According to LDA, IrPtO4 [P-3m1, #164] (-1.6% (0001) biaxial strain) has an average DOS within approximately ±0.2 eV of the Fermi level of 0.436 states/eV per atom.
At the PBE level, Ti3GeS4O [P-6m2, #187] (cell parameters taken from V3GeS4O) shows an average DOS within approximately ±0.2 eV of the Fermi level of 0.636 states/eV per atom.
At the LDA level, Ti2MoWCN [Imm2, #44] (+1.5% (001) biaxial strain) shows an average DOS within approximately ±0.2 eV of the Fermi level of 0.879 states/eV per atom.
According to SCAN, NbW4 [R-3m, #166] has an average DOS within approximately ±0.2 eV of the Fermi level of 0.381 states/eV per atom.
According to WC, TaTi3Si3Ge [Pm, #6] has an average DOS within approximately ±0.2 eV of the Fermi level of 0.480 states/eV per atom.
At the PBEsol level, CsCl-type YAu shows an average DOS within approximately ±0.2 eV of the Fermi level of 0.607 states/eV per atom, a mean carrier speed at the Fermi energy of 6.101 10⁵ m/s and a melting point of 1812 K. In the lab, YAu (Pm-3m) shows a melting point of 1873 K (B2).
At the PBEsol level, Co2SSb2O [Pm, #6] (-0.75% (010) biaxial strain) (remark: doubtful) shows an average DOS within approximately ±0.2 eV of the Fermi level of 0.235 states/eV per atom.
According to PBEsol, PbSi2C2Sn [Imm2, #44] has an average DOS within approximately ±0.2 eV of the Fermi level of 0.192 states/eV per atom.